Simulation summary

[PBE] A7 Sb (11-20), film thickness 4.4 Å: surface energy per unit area = 0.2 J/m2
[PBE] trigonal ordered Mg0.5Zn0.5Te (11-20) (P3m1), film thickness 11.2 Å: surface energy per unit area = 0.2 J/m2